DFT results

At the r2SCAN level, SrRh3Zn2 (P6/mmm) shows a lattice parameter a of 5.508 Å, a cell parameter along the c axis of 3.972 Å, a density of 8.388 g/cm3, an average nearest-neighbor distance ⟨d_NN⟩ of 2.650 Å and an avg. distance from Sr to its 18 NNs of 3.323 Å.

At the SevenNet-l3i5 (machine-learned potential) level, CsRbLa2O4 (P-6m2) shows a c44 of 13.70 GPa, a ν (Hill average) of 0.312, a longitudinal acoustic velocity (polycrystalline average) of 4.216 km s⁻¹, a shear sound speed (polycrystalline) of 2.204 km s⁻¹ and an elastic Debye temperature θ_D of 266.7 K.

According to BLYP, a neutral Fe-site vacancy (V_Fe) in double perovskite Ca2FeSbO6 (40-atom cell) (remark: not the ground state; doubtful) has a calculated largest gap near E_F of 0.498 eV.

At the PBEsol level, a neutral Pt-site vacancy (V_Pt) (5-fold site) in Ca2Pt3PdSi4 (C222) (30-atom cell, from the pure elements) (remark: doubtful) shows an energy of formation of 3.1 eV.